* Hf8Si (I4/mmm, tetragonal): HSE12 average volume per atom 21.5 Å^3/atom
* ZrW2MoSi4 (C2/m, monoclinic): r2SCAN meta-GGA calculated Eg 0.00 eV